Compound	Case	Theory	Remark	Isotropic ⁹Be hyperfine coupling a [MHz]	Axial ⁹Be hyperfine coupling b (A∥ = a + 2b) [MHz]	Quadrupole coupling eQVzz/h of ⁹Be [MHz]	Net spin on the atom (in its Voronoi cell) [electrons]
2H-AlN	complex formed by carbon at the nitrogen position and beryllium at the aluminum position, charge +1, spin 1/2, about Cs symmetry, nucleus: Be with 3 N at 1.68 to 1.71 Å and 1 C at 1.85 Å, part of the defect, 1.85 Å from the atom with the most spin	r2SCAN on HSE06 geometries	this charge is never the stable one	2.15	-0.63	1.07	-0.005